With r²SCAN, we obtain for ScGe (Cmcm) a calculated band gap of 0.00 eV.